{"compound": "CsNa2Bi", "space_group": "Pmmn", "method": "PBEsol", "bulk modulus K [GPa]": 11}
{"compound": "Sr4N2FCl", "space_group": "R-3m", "method": "PET-MAD-S 1.6 (machine-learned potential)", "bulk modulus K [GPa]": 51}
{"compound": "triclinic C4H20B4Br2N2O6", "space_group": "P-1", "system": "at 3 gigapascals", "method": "rVV10", "bulk modulus K [GPa]": 33}
{"compound": "orthorhombic Ag2ZnSnS2Te2", "space_group": "Ama2", "method": "MACE-MPA-0 (machine-learned potential)", "bulk modulus K [GPa]": 36}
{"compound": "In2GaPSb2", "space_group": "I-4m2", "method": "r2SCAN", "bulk modulus K [GPa]": 54}
{"compound": "orthorhombic Cd2Al", "space_group": "Immm", "method": "r2SCAN", "bulk modulus K [GPa]": 52}
{"compound": "monoclinic ordered In0.5Ga0.5P0.75Sb0.25", "space_group": "Cm", "method": "SevenNet-0 (machine-learned potential)", "bulk modulus K [GPa]": 49}
{"compound": "tetragonal Mo2Ag2CuAl3", "space_group": "P4mm", "method": "EAM (force field)", "bulk modulus K [GPa]": 96}
{"compound": "WRu5", "space_group": "P-62m", "method": "MACE-MPA-0 (machine-learned potential)", "bulk modulus K [GPa]": 366}
{"compound": "cubic Nb6NiAu", "space_group": "Pm-3", "method": "SevenNet-l3i5 (machine-learned potential)", "bulk modulus K [GPa]": 190}
{"compound": "trigonal SrTeWO6", "space_group": "P3", "method": "r2SCAN", "bulk modulus K [GPa]": 55}
{"compound": "rhombohedral CdAs2S4", "space_group": "R-3m", "method": "PET-MAD-S 1.6+D3(BJ) (machine-learned potential)", "bulk modulus K [GPa]": 44}
{"compound": "Li3BiSe4", "space_group": "Cmmm", "method": "PET-OMAD-S (machine-learned potential)", "bulk modulus K [GPa]": 47}
{"compound": "orthorhombic VPdCoNi", "space_group": "Pmmm", "method": "LDA", "bulk modulus K [GPa]": 265}
{"compound": "Ru", "space_group": "Fm-3m", "method": "MACE-MPA-0 (machine-learned potential)", "bulk modulus K [GPa]": 322, "experimental value": "Ru (P63/mmc): bulk modulus 320.8 GPa (298 K, isothermal)"}
{"compound": "InSbTe2", "space_group": "Fd-3m", "method": "PET-OMAD-S (machine-learned potential)", "bulk modulus K [GPa]": 35}
{"compound": "triclinic AlS2", "space_group": "P-1", "system": "in the GaS2 lattice", "method": "BEEF-vdW", "bulk modulus K [GPa]": 15}
{"compound": "Co3CuNi4", "space_group": "Cm", "method": "PET-OMat-S (machine-learned potential)", "bulk modulus K [GPa]": 189}
{"compound": "rhombohedral NaLaIn2I6", "space_group": "R3", "method": "PBEsol", "bulk modulus K [GPa]": 14}
{"compound": "cubic Laves phase HfW2", "method": "LDA", "bulk modulus K [GPa]": 249}
{"compound": "tetragonal Sc5Fe4Ga", "space_group": "P4/mmm", "method": "PET-OMat-S (machine-learned potential)", "bulk modulus K [GPa]": 78}
{"compound": "tetragonal Ti2CrIr2NiGa2", "space_group": "P-4m2", "method": "PET-OMat-S (machine-learned potential)", "bulk modulus K [GPa]": 190}
{"compound": "cubic Al2Si2O7", "space_group": "Fd-3m", "method": "PBEsol", "bulk modulus K [GPa]": 268}
{"compound": "monoclinic C5H4Cl2OS2", "space_group": "C2/c", "method": "rVV10", "bulk modulus K [GPa]": 14}